DFT results

HSE06 on r2SCAN geometries predicts that an O atom (bonded to 1 In, 1 Ga and 2 Zn at 1.94 to 2.22 Å) in amorphous InGaZnO4 of low density (5.24 g/cm³) (defect-free, quenched sample 1) (remark: such values missed their lab check; a learned potential made the glass; the sign means little, as η is near 1) has a ¹⁷O QCC (C_Q) of 2.64 MHz.